Computed values

| Formula | Space group | Case | Functional | Remark | Result |
|---|---|---|---|---|---|
| InP | F-43m | Fe on In's site at the coherent twin boundary on (111), a rotation twin, charge 0, relative to its site in the bulk | r²SCAN (VASP) | not checked against measurements | segregation energy E_seg (negative if favourable) in locally hexagonal stacking, 1.3 Å from the fault centre on the anion-face side -0.004 eV; segregation energy in a cubic-stacked layer 2.1 Å from the fault centre towards the cation face 0.005 eV; site energy at 4.7 Å from the fault center toward the anion face (cubic stacking) -0.001 eV; segregation energy in a cubic-stacked layer 5.6 Å from the fault centre towards the cation face 0.002 eV |
| monoclinic ZrO₂ | P2₁/c | Co replacing Zr (Co_{Zr}), charge -2, spin 3/2, about C1 symmetry, nucleus: Zr with 7 O at 1.97 to 2.34 Å, 3.85 Å from the atom with the most spin | r²SCAN on HSE06 geometries | not checked against measurements | quadrupolar coupling constant of ⁹¹Zr -23.0 MHz |
| NH₂NH on the (110) surface of molybdenum precovered with 3.6 PF₃ species per nm² | - | 1.12 nm² of surface per periodic cell | optB88-vdW//rev-vdW-DF2 | the same calculation in rev-vdW-DF2 missed its lab check on clean surfaces | formation energy (reference species: NH₃(g), H₂(g)) -0.82 eV; shift in adsorption energy vs. the clean surface (positive if weaker) -0.41 eV |
| monoclinic HfO₂ | P2₁/c | S–C defect pair (S_{O}–C_{O}), charge +1, spin 1/2, on the O site with 3 Hf at a mean 2.08 Å and the O site with 3 Hf at a mean 2.08 Å, about C1 symmetry, nucleus: S with 1 C at 1.72 Å and 4 Hf at 2.42 to 3.06 Å, part of the defect, 1.72 Å from the atom with the most spin | HSE06 | - | quadrupole coupling constant (QCC) eQV_zz/h for sulfur-33 -22.4 MHz; EFG asymmetry parameter η 0.48; Voronoi spin population of the atom 0.110 electrons; p-projected spin magnetization within the atom's PAW sphere 0.046 electrons; d-projected spin magnetization within the atom's PAW sphere 0.016 electrons |
| TaB₂ | P6/mmm | Pt interstitial migration | r²SCAN | - | magnetic moment of Pt in the lowest-energy state 0 μB; relaxation volume Ω_rel of the lowest-energy state 26.8 Å³; shortest Pt–B interatomic distance in the most stable configuration 2.01 Å |
| Hf(NH2)CpCl adsorbed on Hf/N-terminated HfN(100) | - | - | rev-vdW-DF2 | this method missed its lab check | E_f [Hf(s)/CH₄(g)/HCl(g)/NH₃(g)/H₂(g) references] 0.23 eV |
| [Mn(NO₃)(H₂O)₅]²⁺(aq) | - | octahedral, quintet, ligand bound by 1 O; ligand, in any protonation state: nitrate | ωB97M-V/SMD//B3LYP-D4 with 12 explicit outer waters | - | Σq_IAO(outer H2O) 0.83 e |
| rutile MgF₂ | - | Au interstitial defect (Auᵢ) | G0W0 from r²SCAN + r²SCAN relaxation energies | a lower state may be missing; spin-orbit coupling matters here, and is left out; less sure for a partly filled d or f shell; an unsure finite-size correction; the host's gap may be too narrow; the guest may have taken a host atom's site; not converged with the cell's size; not checked against measurements | (+1/+2) double donor level above the valence band 4.60 eV |
| NaCl-type SrO with 8 Ba substituted for Sr per 16 formula units | - | one special quasirandom structure, stress-free, space group P1 | r²SCAN+rVV10 | not checked against measurements | O contribution to the valence band maximum 0.86; Ba contribution to the valence band maximum 0.13; Sr contribution to the conduction band minimum 0.50; Ba contribution to the conduction band minimum 0.47 |
| bare RuAl(110) | - | ordered monolayer of the thiol C12H26S (R-SH → RS* + ½ H2, R = dodecyl) | optB88-vdW on rev-vdW-DF2 geometries | not checked against measurements; r2SCAN+rVV10's magnetism here may be an artefact; a small difference, which magnifies errors | energy change per molecule added on taking the packing density from 3.19 to 3.99 per nm² (negative if energy is released) -4.2 eV; energy change per molecule added on taking the packing density from 3.99 to 5.32 per nm² (negative if energy is released) -2.8 eV |
| AlSb (F-43m) with Ge on 1.56% of the Sb sites (2.7×10²⁰ cm⁻³) | - | periodic array of neutral dopants, at the undoped r2SCAN+rVV10 lattice, no spin-orbit coupling | TASK on r²SCAN geometries | the same calculation in HSE06 missed its lab check | plasma effective mass of holes (undoped host, rigid bands, same carrier density) 0.394 mₑ; unscreened plasma energy Ep for an equal density of holes in the frozen band structure of the undoped crystal 0.967 eV |
| reaction Ir(EtCp)(cod)* → Ir(EtCp)* + cod* on Ir(111) precovered with 1.2 (EtCp) per nm² | - | 1.61 nm² cell, cod: 1,5-cyclooctadiene | harmonic transition-state theory on r²SCAN+rVV10//rev-vdW-DF2 | the same calculation in rev-vdW-DF2 missed its lab check on clean surfaces' barriers; a lower path, on which other bonds change too, may exist; DFT didn't follow the whole path; may be too fast, as any rise to the separated fragments isn't counted | 200 °C forward rate constant, log10(k/s⁻¹) -8.8; 300 °C forward rate constant, log10(k/s⁻¹) -4.9; 400 °C forward rate constant, log10(k/s⁻¹) -2.3; log10 of the reactive sticking probability at 300 °C, assuming no blocking by the layer -8.8 |
| OH-terminated bixbyite In₂O₃(111) with a bridging OH density of 3.4 nm⁻² | - | O atom (in C5H7O2; bonded to C, and to In of the surface; one of 2 alike) of reacted acetylacetone (enol) (split into C5H7O2 (on In) and H (on O)), areal coverage of 0.56 per square nanometer | r²SCAN ΔSCF on r²SCAN+rVV10 geometries | other products may be lower | O 1s binding energy (referenced to the vacuum level of the adsorbate-free surface, calibrated to one measured line) 535.87 eV; binding energy offset of the oxygen 1s photoemission peak from the substrate's own peak 2.00 eV; initial-state term of ΔEB(O 1s) relative to the substrate line 0.96 eV; final-state term of ΔEB(O 1s) relative to the substrate peak 1.04 eV |
| anatase TiO₂ co-doped with 1 Ga and 1 V on Ti sites per 16 formula units | - | most favorable arrangement found, P1 symmetry, no external stress, a ≤ b in the ideal anatase frame | PBEsol on r²SCAN+rVV10 geometries | not checked against measurements | avg. Ti Born effective charge (BEC, aa component) 6.47 e; average Born effective charge of Ti along the b axis 6.36 e; average dynamical effective charge of titanium in the c direction 5.69 e; avg. V Born effective charge (BEC, aa component) 6.88 e; average Born effective charge of V along the b axis 6.33 e; average dynamical effective charge of vanadium in the c direction 6.06 e |
| the gas-phase oxygen transfer CuI + N2O → CuOI + N2 | - | - | CCSD(T)//ωB97X-D3(BJ) | the same calculation in ωB97M-V missed its lab check on transition metals' reaction enthalpies; a large T1 diagnostic | ΔHr(T = 298 K) -28.6 kJ/mol |
| oxygen interstitial defect in a-Ga-Zn-O, Ga/Zn = 1/2 | - | site hosting a peroxide anion at net defect charge 0, cation–O distances 1.89 Å (Ga) and 1.98 Å (Zn) for one atom, 1.96 and 1.98 Å (both Zn) for the other, electron chemical potential at the CBM, ½O₂ reference state | HISS | a learned potential made the glass; not checked against measurements, and a related check on crystals missed; one site in one model; includes a lasting rearrangement of the glass | formation energy at charge -2 -3.22 eV |
| oxygen interstitial defect in a-In-Ga-O, In/Ga = 1/1 | - | at a site where it rests at charge 0 as a peroxide ion, with O bonded to Ga at 1.89 Å, In at 2.21 Å, and O bonded to In at 2.15 Å, Ga at 2.27 Å, In at 2.37 Å | HISS | a learned potential made the glass; not checked against measurements, and a related check on crystals missed; a single hole may be bound too weakly; one site in one model | defect correlation energy U_eff -0.18 eV |
| N-containing Σ = 17 (530)[001] symmetrical tilt boundary in BCC W | - | with 1.14 solute atoms per square nanometre | r²SCAN | this method missed its lab check | minimum segregation energy over all sites, relative to the most stable bulk W site (negative if bound) -2.59 eV |
| α-cristobalite SiO2(101) with 4.9 single silanols per nm² | - | Sb atom (in C2H6NSb; bonded to N, and to O of the surface) of the adsorbed product of the step O-Sb(NMe2)2* + H → O-Sb(NMe2)* + HNMe2 (earlier: Sb(NMe2)3 binds at O-H and loses NMe2 as HNMe2), coverage 0.61 per nm² | PBEsol ΔSCF on r²SCAN+rVV10 geometries | not checked against measurements; the product may have lower forms; less sure, as electrons probably drifted into a level that the hole pulls down; about the mean of a spin-split line | core-level Sb 3d5/2 binding-energy shift (relative to Sb bonded to 3 N in gaseous Sb(NMe2)3) 0.36 eV |
| non-crystalline SiOCN with 11 atom % H (represented by Si₄₀O₄₀N₁₈C₁₀H₁₄) | - | reaction Si-N + CH3OH → Si-OCH3 + H-N of one molecule with one Si-N bond, for one 1.74 Å bond between the attacked Si (bound to 1 O, 3 N) and the leaving N (bound to 3 Si, at 110° and 115° to the bond), selected for a low-energy transition state | r²SCAN+rVV10 | barely checked against measurements; the glass is a bond-switching model; probably about 0.2 eV too low, to judge by coupled cluster on molecules; the attacked bond doesn't fully break | relative TS energy ΔETS (w.r.t. the gas-phase reactant and guest-free glass) 0.04 eV; activation energy relative to the molecule's lowest-energy state next to the bond 0.85 eV |
| amorphous MgSiO3 | - | reaction Si-O + HBr → Si-Br + H-O of one molecule with one Si-O bond, at one 1.73 Å bond picked as typical, with the attacked Si bonded to 4 O, and the leaving O to 2 Si and 1 Mg at angles of 120° and 132° to the bond | PBE0-D3(BJ) on r²SCAN+rVV10 geometries | the same calculation in r2SCAN+rVV10 missed its lab check on reaction energies; a learned potential made the glass; other bonds change too; the search is unsure in glasses with a metal; the molecule falls apart with no barrier | reaction energy relative to the gas-phase molecule and the pristine glass (negative = exothermic) 1.12 eV |
| diamond (C) | - | B–Al defect pair (B_{C}–Al_{C}), charge -1, spin 1/2, about C3v symmetry, nucleus: C with 4 C at 1.52 to 1.54 Å, 3.68 Å from the atom with the most spin, mean of 3 alike | HSE06 | - | ¹³C Fermi contact term a 13.6 MHz; dipolar ¹³C hyperfine coupling constant T (A∥ = a_iso + 2T) 1.79 MHz; Voronoi spin population of the atom 0.013 electrons; net s-electron spin within the atom's projector augmented-wave sphere 0.002 electrons; p-projected spin magnetization within the atom's PAW sphere 0.007 electrons |
| bare TiN(100) | - | etch step *NH2 + *NH → *N + NH3(g) (NH3 forming from NH2 and a neighbouring NH; once the site has reacted with 3 HBr), 1.16 nm² cell | rev-vdW-DF2//r²SCAN+rVV10 | not checked against measurements; its electronic state is in doubt; the initial surface may have a lower form; the reference surface relaxed to a lower form | ΔE_rxn before desorption of the products -1.12 eV |
| TiSi2 | Cmcm | Re on Ti's site | RPBE on r²SCAN geometries | not checked against measurements | solution energy of Re relative to bulk Re and bulk Ti 2.26 eV |